First-principles data

## Ag₂SbGaTe₄ [C2, monoclinic]
r2SCAN meta-GGA results
volume: 34.0 Å^3/atom

## NiAs-type BaO
PET-MAD-S 1.6 (machine-learned potential) results
volume: 20.6 Å^3/atom